Computed values

the bcc Mo(110) / one sheet of graphene / fcc Cu(111) junction (listed from the bottom up, matched at 7:9:9 surface cells, strained by up to 2.4%, each crystal's close-packed rows turned from the last one's by 6° then 0°, taking the sheet's zigzag rows) was studied in PBEsol + Landauer transport (remark: the same calculation in r2SCAN missed its lab check on sharp joins of pure metals; an idealized interface), where its area-specific resistance equals 3.23 fΩ m², its mean reflection coefficient for electrons arriving from the bottom Mo layer equals 79.9 %, its average electron reflection coefficient, incident from the top Cu equals 78.2 % and its Landauer conductance per unit area equals 0.2448 ×10¹⁵ S/m².

Within PBEsol + Landauer transport, the Σ77 (645)[11-2] symmetric tilt grain boundary in CsCl-type RuAl (remark: the same calculation in r2SCAN missed its lab check on pure metals' clean boundaries) is found to have an area-specific resistance of 1.15 fΩ m², an electron reflection coefficient R (mean) of 61.4 % and a Landauer conductance per unit area of 0.5353 ×10¹⁵ S/m².

the Σ29 (423)[11-2] symmetric tilt grain boundary in fluorite NiSi2 was studied in PBEsol + Landauer transport (remark: the same calculation in r2SCAN missed its lab check on pure metals' clean boundaries), where its area-specific resistance equals 2.83 fΩ m², its electron reflection coefficient R (mean) equals 63.0 % and its Landauer conductance per unit area equals 0.2230 ×10¹⁵ S/m².

the asymmetric 21.8° grain boundary (1 -5 3)/(1 -17 5) (Σ21) in L12 Al3Sc was studied in PBEsol + Landauer transport (remark: the same calculation in r2SCAN missed its lab check on pure metals' clean boundaries), where its area-specific resistance equals 1.62 fΩ m², its average probability that an electron coming from the (1 -5 3) grain is reflected equals 48.0 %, its average probability that an electron coming from the (1 -17 5) grain is reflected equals 48.6 % and its Landauer conductance per unit area equals 0.2972 ×10¹⁵ S/m².

Within PBEsol + Landauer transport, WSi2 (C11b) (311) twin boundary (remark: the same calculation in r2SCAN missed its lab check on pure metals' clean boundaries; sensitive to the cell, as the crystal has few channels) is found to have an area-specific resistance of 14.6 fΩ m², an electron reflection coefficient R (mean) of 67.4 % and a Landauer conductance per unit area of 0.04623 ×10¹⁵ S/m².

Within LAK + Landauer transport, the Σ13 (001) twist grain boundary in fcc Al (remark: the same calculation in r2SCAN missed its lab check) is found to have an area-specific resistance of 0.247 fΩ m², an electron reflection coefficient R (mean) of 26.2 % and a Landauer conductance per unit area of 1.061 ×10¹⁵ S/m².

the Σ5 (430)/(100)[001] asymmetric tilt grain boundary in CsCl-type IrAl was studied in r2SCAN + Landauer transport (remark: this method missed its lab check on pure metals' clean boundaries; may not be converged), where its area-specific resistance equals 7.75 fΩ m², its average probability that an electron coming from the (430) grain is reflected equals 70.4 %, its average probability that an electron coming from the (100) grain is reflected equals 71.7 % and its Landauer conductance per unit area equals 0.09168 ×10¹⁵ S/m².

the MnP-type NiSi(010) / C11b WSi2(110) junction (sequence from the lowest layer up, 5:8 near-coincidence of surface cells, strains within 2.2%, 2° rotation between one crystal's close-packed rows and the next's) was studied in LAK + Landauer transport (remark: the same calculation in r2SCAN missed its lab check on sharp joins of pure metals; an idealized interface; sensitive to the cell, as the crystal has few channels), where its area-specific resistance equals 10.7 fΩ m², its average reflected fraction of electrons incident from the lower NiSi crystal equals 88.5 %, its average reflection probability of electrons arriving from the overlying WSi2 equals 47.8 % and its Landauer conductance per unit area equals 0.06362 ×10¹⁵ S/m².

Within r2SCAN + Landauer transport, hcp Hf (11-27)[1-100] symmetric tilt boundary (remark: this method missed its lab check; may depend on the cell's size) is found to have an area-specific resistance of 2.07 fΩ m², an electron reflection coefficient R (mean) of 54.2 % and a Landauer conductance per unit area of 0.2621 ×10¹⁵ S/m².

the Σ9 (221)[1-10] symmetric tilt grain boundary in CsCl-type RhAl was studied in PBEsol + Landauer transport (remark: the same calculation in r2SCAN missed its lab check on pure metals' clean boundaries), where its area-specific resistance equals 2.22 fΩ m², its electron reflection coefficient R (mean) equals 48.8 % and its Landauer conductance per unit area equals 0.2201 ×10¹⁵ S/m².

the (-5 -3 4)/(-3 2 1) asymmetric boundary (misorientation angle 31°) in CuAl2 (θ) was studied in LAK + Landauer transport (remark: the same calculation in r2SCAN missed its lab check on pure metals' clean boundaries), where its area-specific resistance equals 1.03 fΩ m², its average probability that an electron coming from the (-5 -3 4) grain is reflected equals 49.8 %, its average probability that an electron coming from the (-3 2 1) grain is reflected equals 48.2 % and its Landauer conductance per unit area equals 0.4739 ×10¹⁵ S/m².

Within LAK + Landauer transport, the metal-to-metal interface of fcc Cu(001) with an interfacial O dose of 3.5 × 10¹⁴ at/cm² (stack given from the bottom upwards, close-packed rows aligned) (remark: the same calculation in r2SCAN missed its lab check on sharp joins of pure metals; an idealized interface) is found to have an area-specific resistance of 0.501 fΩ m², an electron reflection coefficient R (mean) of 35.7 % and a Landauer conductance per unit area of 0.7126 ×10¹⁵ S/m².

the asymmetric 61.9° grain boundary (1 -5 5)/(-7 -1 1) (Σ17) in bcc W was studied in PBEsol + SOC + Landauer transport (remark: the same calculation in r2SCAN missed its lab check; a lower structure may exist), where its area-specific resistance equals 1.83 fΩ m², its average probability that an electron coming from the (1 -5 5) grain is reflected equals 57.6 %, its average probability that an electron coming from the (-7 -1 1) grain is reflected equals 60.5 % and its Landauer conductance per unit area equals 0.3222 ×10¹⁵ S/m².

the (111)-oriented rocksalt-TaN/fcc-Rh heterointerface with N termination on the TaN side (sequence from the lowest layer up, 3:4 near-coincidence of surface cells, strains within 0.1%, 30° rotation between one crystal's close-packed rows and the next's) was studied in PBEsol + SOC + Landauer transport (remark: the same calculation in r2SCAN missed its lab check on sharp joins of pure metals; an idealized interface; a lower structure may exist), where its area-specific resistance equals 1.79 fΩ m², its average reflected fraction of electrons incident from the lower TaN crystal equals 73.0 %, its average electron reflection coefficient, incident from the top Rh equals 80.2 % and its Landauer conductance per unit area equals 0.4272 ×10¹⁵ S/m².

Within PBEsol + SOC + Landauer transport, the Σ3 (111)[1-10] symmetric tilt grain boundary in rock-salt HfN (remark: the same calculation in r2SCAN missed its lab check on pure metals' clean boundaries) is found to have an area-specific resistance of 0.652 fΩ m², an electron reflection coefficient R (mean) of 43.2 % and a Landauer conductance per unit area of 0.6634 ×10¹⁵ S/m².

the fcc Cu(111) / Ti-terminated C49 TiSi2(010) junction (ordered bottom → top, 16:7 lateral supercell, strained ≤0.5%, close-packed directions in parallel) was studied in PBEsol + Landauer transport (remark: the same calculation in r2SCAN missed its lab check on sharp joins of pure metals; an idealized interface), where its area-specific resistance equals 9.14 fΩ m², its mean reflection coefficient for electrons arriving from the bottom Cu layer equals 92.4 %, its average reflection probability of electrons arriving from the overlying TiSi2 equals 63.0 % and its Landauer conductance per unit area equals 0.08496 ×10¹⁵ S/m².